Computed values

crystal  symmetry  case  method  result
Fe6InGaB  P-6  -  PBEsol  speed of sound (shear waves, polycrystal) 2.660 km s⁻¹; θ_D^el 388.9 K
TaWMo2  Imm2  (010) surface, thickness t = 9.0 Å  r2SCAN+SOC  computed E_g 0.0 eV
PbZnS2  P3m1  neutral V_Pb defect (4-fold site), 32-atom supercell, elemental reference states  rVV10  formation energy 2.2 eV
HfPtCuIn  F-43m  (110) surface, 4.6 Å film  r2SCAN  surface energy σ 1.5 J/m2
Ca3Y  P4/nmm  (101) surface, thickness t = 11.1 Å  SevenNet-l3i5 (machine-learned potential)  surface energy σ 0.4 J/m2
Sr3GeO  Imma  -  MACE-MPA-0 (machine-learned potential)  K_0 48 GPa
Mg3ZnAl3  P63/m  -  PBEsol  lowest zone-centre optic mode frequency (negative when imaginary) 83.13 cm-1
Al2B2P3As  P3m1  (11-20) surface, thickness t = 5.3 Å  r2SCAN  surface energy σ 0.6 J/m2